Ga2AsSb(001) covered by Cu
functional: r²SCAN
γ_int: 0.808 J/m²

tetragonal GeO2(101)/CsS(010), lattice match 2
functional: r2SCAN+rVV10
work of separation per unit area: 0.712 J/m²
closest atomic contact across the interface: 2.42 Å
interface dipole potential: 2.74 eV

Sb2Te3(0001)/Sr3BiN(110)
functional: r2SCAN+rVV10
work of separation per unit area: 0.593 J/m²
closest atomic contact across the interface: 3.22 Å
interface dipole potential: 2.08 eV

Ru(0001)/single-layer phosphorene
functional: r2SCAN+rVV10 with HSE06 band edges
remark: the sheet didn't stay whole; this method failed a lab check: a barrier's change between two contacts, against spectra
n-type Schottky barrier height: 0.574 eV
p-type Schottky barrier height: 0.943 eV

BeO(10-10)/MgPdF6(11-20), lattice match 3
functional: r2SCAN+rVV10
work of separation per unit area: 0.480 J/m²
closest atomic contact across the interface: 1.67 Å
interface dipole potential: -0.763 eV

I4/mcm Ta2Ni(110) on Pnma ThS2(001)
functional: r2SCAN+rVV10
closest atomic contact across the interface: 2.43 Å
interface dipole potential: 0.295 eV

Sc0.6Hf0.4O1.7/GaN
functional: r2SCAN with hybrid band edges
remark: a learned potential made the glass
valence-edge offset (barrier for holes from GaN into Sc0.6Hf0.4O1.7): 1.16 eV

Ti(0001)/bcc W(111)
functional: r2SCAN+rVV10
work of separation per unit area: 5.57 J/m²
closest atomic contact across the interface: 2.51 Å
junction contact potential: 0.437 eV

Cu(100)/LaPt2(100)
functional: r2SCAN+rVV10
work of separation per unit area: 2.94 J/m²
closest atomic contact across the interface: 2.52 Å
junction contact potential: 0.623 eV

InAs(110) covered by Be
functional: r2SCAN with HSE06 band edges
remark: this method failed a lab check: a barrier's change between two contacts on one III–V crystal; this method failed a lab check: a barrier's change between two nitrides or other such compounds on Si or Ge
n-type Schottky barrier height: -0.743 eV
p-type Schottky barrier height: 0.992 eV

Hf3Si in contact with ZrO2
functional: r2SCAN with HSE06 band edges
remark: a learned potential made the glass; doubtful
p-type Schottky barrier height: 4.21 eV

Al(111)/PbPo(100)
functional: r2SCAN+rVV10
remark: this method failed a lab check: work of separation
work of separation per unit area: 0.721 J/m²